Computed values

| crystal | space group | case | method | formation energy from the elements [eV/atom] | measured |
|---|---|---|---|---|---|
| monoclinic ordered Ba₀.₅Sr₀.₅HgO₂ | P2/m | - | HSEsol | -1.72 | - |
| monoclinic KV₃O₅ | P2₁ | - | r²SCAN+U | -2.40 | - |
| monoclinic NaCrTi₂O₆ | C2/m | - | r2SCAN | -2.87 | - |
| K2GdAlSe4 | I-42m | - | r²SCAN+rVV10 | -1.55 | - |
| K4TiSe4 | I-4 | - | PBE | -1.17 | - |
| Tl3BiTe3 | R3c | - | r²SCAN+rVV10 | -0.33 | - |
| ScAlF6 | Fm-3m | - | HSE06 | -3.97 | - |
| orthorhombic CaPd₃Cu₂As₃ | Cmcm | - | r²SCAN+rVV10 | -0.46 | - |
| monoclinic LiAgSe | C2/m | - | r2SCAN | -0.77 | - |
| monoclinic FeCl₃ | C2/c | - | r²SCAN+rVV10 | -1.11 | FeCl3 (molysite, R-3): formation enthalpy -399.5 kJ/mol (298.15 K) |
| cubic BeIn₂O₄ | Fd3̄m | - | PBE | -1.62 | - |
| monoclinic Pb₃Re₂O₈F₄ | C2 | - | r²SCAN+rVV10 | -1.99 | - |
| triclinic CrTc₃O₆ | P1 | - | r²SCAN+U | -1.59 | - |
| hexagonal PdBe₂ | P6₃/mmc | - | r2SCAN | -0.41 | - |
| triclinic NaRuIF₅ | P1̄ | - | r²SCAN+rVV10 | -2.01 | - |
| K3AuSn4 | Pmmn | - | r2SCAN | -0.39 | - |
| orthorhombic Lu₆NiGa₂ | Immm | - | r2SCAN | -0.43 | - |
| hexagonal Sr₂Ir₃Be | P6₃/mmc | - | r2SCAN | -0.20 | - |
| Mn3ZnN | Pm-3m | - | PBE | -0.21 | - |
| thiospinel FeRh₂S₄ | - | - | r2SCAN | -0.59 | - |
| cubic Cs₂MgVF₆ | Fm3̄m | - | r2SCAN | -3.26 | - |
| hexagonal Fe(IO₃)₃ | P6₃ | - | r2SCAN | -0.51 | - |
| Co3O4 | Cmmm | - | r²SCAN+U | -1.15 | Co3O4 (Fd-3m): formation enthalpy -891 kJ/mol, or -1.319 eV/atom |
| NaCuHfSe3 | Cmcm | - | r²SCAN+rVV10 | -1.21 | - |
| BaAg2TiSe4 | P2/c | - | r2SCAN | -1.14 | - |
| cubic CoOsO₄ | F4̄3m | - | PBE | -0.80 | - |
| TlSb4F13 | I-4 | - | PBE | -2.28 | - |
| cubic Nb₄H₅ | P4̄3m | - | r2SCAN | -0.17 | - |
| rhombohedral YNi₃ | R3̄m | - | PBE | -0.40 | - |
| Pt2CuZn | R-3m | no spin | r2SCAN | -0.41 | - |
| orthorhombic CsNb₂O₄ | Pmm2 | - | PBEsol | -2.46 | - |
| tetragonal BeP₃ | I4̄2d | - | r2SCAN | -0.04 | - |